Task: estimate the TM result for Cd2Hg2ZnSe3S2 (space group Cm, #8) (remark: doubtful: it includes the strain energy of another functional's geometry).
Answer: excess enthalpy over a mechanical mixture of Cm Cd2Hg2ZnS5 and Cm Cd2Hg2ZnSe5 2.134 meV atom⁻¹